With r2SCANh, we obtain for WCl4 [Fdd2] a band gap by r2SCANh of 1.08 eV.
Calculations on CoNbBr<sub>6</sub> [C2, #5] with r2SCANh yield a band gap by r2SCANh of 1.22 eV and an excess of the least direct gap over the band gap by r2SCANh of 0.04 eV.